Simulation summary

ordered RuGe<sub>0.25</sub>Si<sub>0.75</sub> (space group R3, No. 146) (at 8 GPa) was studied in optB86b-vdW, where its volume equals 13.1 Å³/atom. InLaMgZn<sub>2</sub> (space group F222, No. 22) was studied in r²SCAN, where its density of states within about 0.4 eV of the Fermi level equals 0.529 states/eV per atom. BaO<sub>3</sub>Ta (space group Pm-3m, No. 221) was studied in HSE, where its density of states within about 0.4 eV of the Fermi level equals 0.201 states/eV per atom. Within PET-MAD-S 1.6 (machine-learned potential), F<sub>6</sub>K<sub>3</sub>Zn (space group P-1, No. 2) (+1.5% equibiaxial strain in (001)) is found to have a lowest optical phonon at the zone centre (negative if imaginary) of 43.06 cm⁻¹. Within rev-vdW-DF2, CaI<sub>6</sub>MgV (space group P312, No. 149) is found to have a magnetic moment of 0.33 μB/atom. O<sub>6</sub>SSb<sub>2</sub> (space group C2/c, No. 15) (-2.25% equibiaxial strain in (010)) was studied in r²SCAN (remark: doubtful: two programs disagree under PBEsol), where its lattice constant b equals 4.835 Å and its lattice constant c equals 8.663 Å. Fe2InPb (space group Imm2) was studied in GGA-PBEsol, where its volume equals 18.0 Å³/atom. Within GGA-PBEsol, In3AlGa3SbAs6 (space group Cm) is found to have a longitudinal speed of sound in a polycrystal of 4.385 km/s, a transverse speed of sound in a polycrystal of 2.458 km/s and an elastic Debye temperature of 276.0 K. Within optB86b-vdW, Cd2MnI6 (space group P-31m) is found to have a magnetic moment of 0.56 μB/atom. Within GGA-PBEsol, AgCaLaY (space group P4mm, No. 99) is found to have a bulk modulus of 34 GPa. Within HSE, AlBNP (space group P3m1, No. 156) (-0.75% equibiaxial strain in (0001)) is found to have a computed smallest direct gap of 2.301 eV. Within rVV10, Zr3S5Te (space group P3m1) is found to have a lowest optical phonon at the zone centre (negative if imaginary) of 21.97 cm⁻¹.